{"compound": "amorphous InGaZnO4 cooled from the melt at 270 K/ps", "system": "O atom (bonded to 2 Ga and 2 Zn; 3.20 Å from the defect) at an O vacancy holding two H (charge 0; as two H on metals; the missing O was bonded to 1 In, 1 Ga and 2 Zn; nearest metals Ga at 1.8 Å, Zn at 2.0 Å, In at 2.2 Å, Zn at 2.3 Å and In at 3.6 Å)", "method": "HSE06 on r2SCAN geometries", "remark": "such values missed their lab check; a learned potential made the glass", "¹⁷O C_Q [MHz]": 4.78}